Hg4BeSe5 in I-4, (100) surface; r2SCAN; specific surface energy: 0.20 J/m2
PdSiS3 in No. 12; r2SCAN; net magnetic moment μ: 0.00 μB/atom
Rb3Se2S(10-12) surface in No. 189; r2SCAN+rVV10; specific surface energy: 0.34 J/m2
Cu2CdGeSeS3 in No. 8; r2SCAN; largest eigenvalue of κ_lat (r2SCAN, phonon BTE, T = 300 K): 4.62 W/m-K
barium zinc fluoride in No. 36; the Bethe-Salpeter equation for an X-ray absorption spectrum (on r2SCAN's bands) (remark: at one of F's 4 sites); σ_abs at the first F K-edge XAS peak (BSE): 1.35 Mb
LiCaNi2Ge2 in No. 164; r2SCAN; E_form: -0.53 eV atom⁻¹
TaMnPd6 in No. 123; r2SCAN; theoretical density: 12.05 g/cm3; energy relative to competing phases: -39 meV atom⁻¹; cohesive energy (E_coh): 4.95 eV atom⁻¹; electronic density of states at the Fermi level N(EF): 0.25 per eV per atom
Ga2SiSe in No. 122; G0W0@r2SCAN, before the exciton; calculated G0W0 band gap without excitonic effects: 1.88 eV
Cu3Se2S in Cmcm; HSE06 (remark: without scattering by electrons; metallic, and in good metals electrons carry most of the heat; the lattice part leaves out scattering by electrons, so may be too high); phonon thermal conductivity along a at room temperature from the BTE with HSE06 force constants: 3.02 W/m-K; κph,b (300 K, HSE06 BTE): 3.41 W/m-K; κL,c (300 K, BTE, HSE06): 1.19 W/m-K; directionally averaged lattice thermal conductivity κL of the isotopically pure crystal at room temperature from the HSE06 phonon BTE: 2.56 W/m-K; κph at room temperature along the most thermally conductive direction, from the BTE at the HSE06 level: 3.41 W/m-K
Mg2Pd2Ga(1 0 1) surface in No. 15; r2SCAN; work function Φ: 4.12 eV
YAlO3 in Pnma; r2SCAN; lattice thermal conductivity along the a axis at room temperature from the Boltzmann transport equation with r2SCAN: 9.79 W/m-K; lattice thermal conductivity along the b axis at room temperature (BTE, r2SCAN): 12.25 W/m-K; κph ∥ c (300 K, BTE, r2SCAN): 11.89 W/m-K; cutoff MFP giving half of the total lattice thermal conductivity at room temperature by the BTE with the r2SCAN meta-GGA: 79.8 nm; mean κ_lat at room temperature with no phonon–isotope scattering (r2SCAN phonon BTE): 11.33 W/m-K; four-phonon scattering fraction for heat-carrying modes at room temperature from the Boltzmann transport equation with r2SCAN: 3.2 %; vs measured: thermal conductivity 11 W/(m K) (orthorhombic)
Ba2V3O9 in No. 4; r2SCAN+U, with HSE06's ε∞; highest Γ-point phonon frequency including LO–TO splitting: 973 cm⁻¹; largest principal refractive index: 1.94
Ta5Re3(1 0 3) surface in No. 123; r2SCAN; specific surface energy: 3.41 J/m2
PrCr2Si2C in No. 123; r2SCAN, for the best-conducting or the mean polarisation (remark: above a zero of ε1 at 0.53 eV that is too damped to count); lowest plasmon energy (best-conducting or mean polarization): 16.96 eV
Sb2Te2S in No. 166, temperature: 600, bands: hse06; Boltzmann transport at a constant relaxation time (r2SCAN's bands fitted to HSE06's, with spin-orbit coupling); intrinsic (undoped) thermoelectric power at 600 K: 33 μV K⁻¹
In2Te2Se in No. 9; G0W0@r2SCAN, before the exciton; calculated G0W0 band gap without excitonic effects: 1.91 eV